Calculated properties

| formula | symmetry | theory | bulk modulus [GPa] |
|---|---|---|---|
| YFe5B2 | P4/mmm | DFT-r2SCAN | 132 |
| LaErO3 | Pnma | DFT-r2SCAN | 154 |
| Sb4As2Se3 | C2/m | r²SCAN+rVV10 | 33 |
| CuGeON | Pmc21 | r²SCAN+rVV10 | 79 |